| compound | space group | system | method | remark | mean nearest-neighbor separation [angstrom] | slab thickness between the outermost nuclei [angstrom] | closest atom–atom distance [angstrom] |
|---|---|---|---|---|---|---|---|
| monoclinic CoF₄Li(010) surface | P2₁/c | film 7.2 angstroms in thickness | r²SCAN | not the ground state | 1.835 | 6.545 | 1.771 |
| rhombohedral BeCTeTi(112̄0) surface | R3m | film 8.4 angstroms in thickness | PBEsol | doubtful: the cells may differ in a second way, such as a distortion that only some of them made, so their differences needn't come from the stated change | 1.997 | 9.428 | 1.770 |
| orthorhombic PdSi₂Ti(100) surface | Pmn2₁ | film 7.8 angstroms in thickness | PBE | - | 2.502 | 6.121 | 2.430 |
| zinc-blende AlAs | F-43m | (110) surface, 22.3 Å film | PBE | - | 2.472 | 20.73 | 2.445 |